## Zr4Ir2In5 (P2/m)
r²SCAN results
plasma energy: 3.40 eV
rms band velocity at the Fermi level: 5.20 ×10⁵ m/s
ρλ: 23.2 ×10⁻¹⁶ Ω m²
lowest Drude plasma frequency: 2.13 eV
largest principal value of ω$_{p}$: 4.55 eV
product of resistivity and electron mean free path along the most favourable axis: 13.7 ×10⁻¹⁶ Ω m²

## Pt$_{3}$FePa$_{2}$Si$_{4}$ (P$\bar{4}$m2)
r²SCAN results
plasma energy: 2.25 eV
rms band velocity at the Fermi level: 3.09 ×10⁵ m/s
ρλ: 32.4 ×10⁻¹⁶ Ω m²
lowest Drude plasma frequency: 1.79 eV
largest principal value of ω$_{p}$: 2.46 eV
product of resistivity and electron mean free path along the most favourable axis: 27.4 ×10⁻¹⁶ Ω m²